Computed values

[r2SCAN+U] Mn₂CuNaO₆ (space group #146): mass density = 4.02 g/cm^3